Calculated properties

Calculations on the 193Ir Mössbauer spectrum of Ir2FeSi [P4/mmm] with DFT (r2SCAN) yield an Ir quadrupole splitting of 1.08 mm/s, a Vzz at the Ir nucleus of 6.99 ×10²¹ V/m² and an EFG asymmetry (Ir) of 0.00. Calculations on Al substituting for Ti in Li₂O₁₃Ti₆ [C2/m, monoclinic] (site 4i at 0.23 0 0.77, in the growth that favours it most) with r2SCAN with HSE06 band edges (remark: further charges may be stable) yield a defect formation energy of the 0 charge state for EF at the valence band edge of 1.91 eV and a defect formation energy of the -1 charge state for EF at the valence band edge of 3.08 eV. With r2SCAN + spin-orbit coupling, we obtain for AsMnZr [I4/mmm, tetragonal] a magneto-crystalline anisotropy energy density K_MCA of 0.0041 MJ/m³ and an anisotropy energy E_ani of 0.0013 meV per magnetic atom. Calculations on Br₄Gd₃O₄U [Amm2, orthorhombic] with hybrid DFT (HSE06) yield a theoretical electronic band gap of a single layer of 2.27 eV. Calculations on AsCuP [P2₁/c, monoclinic] with GW (G0W0 from r2SCAN) yield a theoretical bandgap of 1.19 eV. With r2SCAN+rVV10, we obtain for InIrBr6 [C2] a Vzz at the Ir nucleus of -1.37 ×10²¹ V/m² and an EFG asymmetry (Ir) of 0.78. Calculations on MnNi12Zn3 [P4/mmm] with r2SCAN + spin-orbit coupling yield a magneto-crystalline anisotropy energy density K_MCA of -0.33 MJ/m³ and an anisotropy energy E_ani of -0.045 meV per magnetic atom. With r2SCAN + spin-orbit coupling, we obtain for Cu₄In₂MnTi [P4/mmm, tetragonal] a mL(Mn) with spins along the c direction of 0.010 Bohr magnetons and an orbital moment per Mn atom (M ∥ a) of 0.010 Bohr magnetons. With DFT (r2SCAN), we obtain for Al₂AuCuS₄ [I-42m, tetragonal] a Vzz at the Au nucleus of -6.65 ×10²¹ V/m² and an EFG asymmetry (Au) of 0.00. Calculations on tetragonal TaP(001) on a tetragonal CaMoO₄(001) substrate with r2SCAN+rVV10 yield a dipole-induced potential shift at the interface of 0.37 eV. With DFT (r2SCAN), we obtain for the 193Ir nuclear gamma resonance (NGR) spectrum of GaIrO₅Sr [C2/c, monoclinic] an Ir quadrupole splitting of 5.87 mm/s, a Vzz at the Ir nucleus of 35.4 ×10²¹ V/m² and an EFG asymmetry (Ir) of 0.68. With r2SCAN+U, we obtain for F₁₂K₂Ni₃Tl [R-3m, rhombohedral] an EFG asymmetry (Ni) of 0.29. Calculations on Ba3PtGe3 [C2/m] with DFT (r2SCAN) yield a Vzz at the Pt nucleus of 26.0 ×10²¹ V/m² and an EFG asymmetry (Pt) of 0.75. With r2SCAN+rVV10, we obtain for AuCsKP [P2₁/m, monoclinic] a Vzz at the Au nucleus of -59.9 ×10²¹ V/m², an EFG asymmetry (Au) of 0.06, an Au NQCC (absolute value) of 792 MHz and a highest NQR transition frequency for Au of 396 MHz. With r2SCAN+rVV10, we obtain for Ce₃K₃Se₈Sn [R-3m, rhombohedral] a 4f orbital population per Ce atom (occupied states) of 1.2 and an EF-referenced center of mass of the occupied Ce 4f partial DOS of -0.39 eV. With r2SCAN + spin-orbit coupling, we obtain for electron transport in Bi₃InTe₆ [R3m, rhombohedral] (remark: The undoped crystal's own electrons and holes change the coefficient by 10 μV/K or more up to 10¹⁹ per cm³ at 300 K, up to 10¹⁹ at 600 K and up to 10²⁰ at 900 K, and the second set's often at heavier doping and lower temperature too. Those values hang on the gap, and on giving electrons and holes the same relaxation time. r2SCAN usually makes a gap too narrow. HSE06 gives these bands a gap of 0.03 eV) a S (900 K, doping 1e+18 cm⁻³) of -78 μV K⁻¹ and a S (900 K, doping 1e+21 cm⁻³) of -77 μV K⁻¹. Calculations on hcp Tb with PBE0 yield an a of 3.651 Å and a cell parameter along the c axis of 5.828 Å. Experiment gives Tb (P63/mmc) a = 3.606, c = 5.697 Å (α, 298 K). With HSE06 + spin-orbit coupling, we obtain for p-type transport in La₂O₁₁Te₄ [C2/c, monoclinic] a S (300 K, doping 1e+21 cm⁻³) of 47 μV K⁻¹. Calculations on electron transport in Te₂W [P-6m2, hexagonal] with HSE06 + spin-orbit coupling yield a largest ratio of power factor to scattering time at 300 K of 24 ×10¹⁰ W/(m K² s), a largest ratio of power factor to scattering time at 600 K of 58 ×10¹⁰ W/(m K² s) and a largest ratio of power factor to scattering time at 900 K of 83 ×10¹⁰ W/(m K² s). With r2SCAN + spin-orbit coupling, we obtain for Ca2Mg2Ni15 [R-3m] a mL(Ca) with spins along the c direction of -0.002 Bohr magnetons and an orbital moment per Ca atom (M ∥ a) of -0.001 Bohr magnetons. With r2SCAN with HSE06 band edges, we obtain for V on Y's site in SrY2O4 [Fd-3m] a (2+/+) thermodynamic transition level above the valence band edge of 2.22 eV, a (2+/+) thermodynamic transition level below the conduction band edge of 3.05 eV, a (+/0) thermodynamic transition level above the valence band edge of 3.09 eV, a (+/0) thermodynamic transition level below the conduction band edge of 2.19 eV, a (0/-) thermodynamic transition level above the valence band edge of 4.11 eV and a (0/-) thermodynamic transition level below the conduction band edge of 1.16 eV. Calculations on C substituting for O in BLa₃N₂O₃ [Pnma, orthorhombic] (site 4c at 0.4 0.25 0.42, in the growth that favours it most) with r2SCAN with HSE06 band edges yield a defect formation energy of the +2 charge state for EF at the valence band edge of 0.36 eV. Calculations on FeIr₄P₃Y₂ [P-4m2, tetragonal] with r2SCAN + spin-orbit coupling yield a mL(Y) with spins along the c direction of -0.008 Bohr magnetons and a mL(Fe) with spins along the c direction of 0.096 Bohr magnetons. Calculations on the 193Ir nuclear gamma resonance (NGR) spectrum of IrMg₈ [I4/mmm, tetragonal] with DFT (r2SCAN) yield an Ir quadrupole splitting of 1.15 mm/s, a Vzz at the Ir nucleus of 7.46 ×10²¹ V/m² and an EFG asymmetry (Ir) of 0.00.